BaMg2P2 in No. 164 was studied in r2SCAN, where its formation energy equals -1.13 eV per atom.